First-principles data

When ThHfN2 [#166] is calculated with DFT-r2SCAN, the second-highest principal plasma energy divided by the highest is 1. We ran DFT-r2SCAN on aluminum tantalate (AlTaO4) [#109] and found that its dh is 1.2 pC/N, its minimum principal piezoelectric strain coefficient for a field along the polar axis is -0.6 pC/N, its maximum shear piezoelectric coefficient is 4.6 pC/N and its maximum thickness-shear electromechanical coupling coefficient k² is 0.9 %. We ran DFT-r2SCAN on LiThSi [#189] and found that its formation energy is -0.47 eV atom⁻¹. When Y2Tl3O2 [P4/nmm] is calculated with r2SCAN+rVV10, the net magnetic moment μ is 0.00 μB/atom. We ran a learned potential, at 300 K with vibrations, on a structure that the potential relaxed and DFT didn't on PrPd2Hg4Tl3 [I4/mmm] and found that its V(300 K) from an ML potential including phonons is 23.48 Å³/atom. We ran r2SCAN+rVV10, for its lowest face on ScCl2 [P-3m1] and found that its surface formation energy per unit area is 0.12 J/m2 and its workfunction ϕ is 3.50 eV. We ran DFT-r2SCAN on vanadium pentoxide (V2O5) [#85] and found that its crystal density is 3.41 g/cm3, its ΔE vs. competing phases is -67 meV per atom and its cohesive energy is 5.84 eV atom⁻¹. When V2O5 (Pmmn) is measured, the density is 3.35 g/cm³ (298 K) and the cohesive energy is 5.68 eV per atom (atomization enthalpy at 298 K, from measured heats, thermochemical cycle). We ran a calculation of effective masses (r2SCAN on HSE06's structure, without spin-orbit coupling) on Na2CaTa2O7 [#139] and found that its average hole effective mass is 3.57 m₀, its electron density-of-states effective mass is 1.18 m₀, its lightest principal electron mass is 0.31 m₀, its energy separation to the next conduction band at the CBM is 0.13 eV, its hole DOS mass is 5.63 m₀ and its hole effective mass in the lightest direction is 2.65 m₀. We ran DFT-r2SCAN on NaTlAl2Se4 [#97] and found that its ε∞ is 6.34. When Li5TaO5 [#12] is calculated with DFT-r2SCAN, the crystal density is 4.61 g/cm3, the ΔE vs. competing phases is 4 meV per atom and the cohesive energy is 5.26 eV atom⁻¹. When Na3PO3S [#161] is calculated with DFT-r2SCAN, the crystal density is 2.44 g/cm3, the ΔE vs. competing phases is 56 meV per atom and the cohesive energy is 4.28 eV atom⁻¹. We ran DD-RSH-CAM on wurtzite BeS [P63mc] and found that its calculated band gap is 5.27 eV. Experimentally, BeS (F-43m) has a band gap of 5.5 eV. We ran DFT-r2SCAN on Mg2Rh5GaB2 [#127] and found that its formation energy is -0.71 eV atom⁻¹. When rutile manganese(II) fluoride is calculated with r2SCAN+U, the crystal density is 3.89 g/cm3 and the ΔE vs. competing phases is -209 meV per atom. Experimentally, MnF2 (P42/mnm) has a density of 3.98 g/cm³ (single crystal). We ran r2SCAN+rVV10 on silver metaphosphate (AgPO3) [#14] and found that its frequency of the lowest Γ-point optical mode is 36 1/cm, its top of the phonon spectrum at Γ with the LO–TO correction applied is 1280 1/cm and its lowest principal static relative permittivity is 5.56. We ran r2SCAN, of the electrons alone, at long wavelengths on Be(N3)Br [C2/c] and found that its birefringence is 0.233 and its optical index n is 1.727.